Computed values

Calculations on a sheet of Nb2AgF12 (P-1) (1 layer) with r2SCAN yield a density of states N(E) averaged over approximately EF ± 0.2 eV of 0.376 states/eV per atom.
Calculations on a (111) slab of L12 Mn3Sb (t_film = 8.7 Å) with rev-vdW-DF2 (remark: doubtful: it includes the strain energy of another functional's geometry) yield a surface energy σ of 1.07 J/m^2.